Computed values

At the r²SCAN with HSE06 band edges level, a substitutional Mg impurity at the Al site (Mg_Al) in lanthanum aluminate (LaAlO3) in Cmcm, #63 (crystallographic site 4c, frac. coords. [0, 0.41, 0.25]) (remark: further charges may be stable) shows a zero-phonon line (ZPL) for electron capture at q = 0 of 4.79 eV, a reorganization energy for electron capture by the q = 0 defect of 1.19 eV, an average phonon energy for electron capture in charge state 0 of 50 meV, a HR factor S, lower limit (e⁻ capture, charge state 0) of 23.9, a classical NMP barrier (e⁻ capture, initial charge state 0) of 2.72 eV and a peak emission energy E_em for electron capture at charge 0 (if radiative) of 3.60 eV.

At the r²SCAN+rVV10 with HSE06 band edges level, a Se vacancy (V_Se) in silicon diselenide (SiSe2) in I4/mcm, #140 shows an emission linewidth at 300 K for hole capture by the -1 charge state of 0.37 eV.

At the HSE06 level, a (0 1 1) slab of potassium sulfamate (KNH2SO3) in Pbcm, #57 (outermost layer H, subsurface N, H (out of HO), O (out of HO), O, S, O and 2 K, from the bulk band edges) shows an ionization potential (IP) of 7.2 eV.

At the r²SCAN+rVV10 level, HfZrS4 in C2/m, #12 shows an exfoliation energy per unit area of 16.0 meV/Å^2, an exfoliation energy of 62 meV per atom and an exfoliation energy from a more stable stacking of 17.9 meV/Å^2.

According to HSE06, the (111) surface of Ca3MnN3 in Cmcm (ending in Ca over Ca and N, from the bulk band edges) has an ionization potential (IP) of 3.7 eV.

At the r2SCAN level, a Mg2PtZn3(0001) slab in R-3m, #166 (outermost layer 3 Zn, subsurface Mg and, on the other side, outermost layer Mg, subsurface Pt) shows a surface energy γ̄ (mean of top and bottom surfaces) of 1.42 J/m² and a mean surface stress (f_xx + f_yy)/2 (tension positive) of 2.0 N/m.

At the r²SCAN with HSE06 band edges level, a Te vacancy (V_Te) in indium tellurate (In2TeO6) in P321, #150 (at (0, 0, 0) on Wyckoff site 1a, growth optimized to form this defect) shows a defect formation energy ΔH_D,q (q = +1, E_F = E_V) of 7.86 eV, a defect formation energy ΔH_D,q (q = 0, E_F = E_V) of 10.11 eV, a defect formation energy ΔH_D,q (q = -1, E_F = E_V) of 12.81 eV, a defect formation energy ΔH_D,q (q = -2, E_F = E_V) of 15.35 eV, a defect formation energy ΔH_D,q (q = -3, E_F = E_V) of 18.38 eV and a defect formation energy ΔH_D,q (q = -4, E_F = E_V) of 21.77 eV.

According to r2SCAN, a FeAlSi2(1 0 0) slab in Cmcm, #63 (outermost layer FeAlSi2, subsurface FeAlSi2) has a mean of the two principal surface stresses (tension positive) of 0.8 N/m.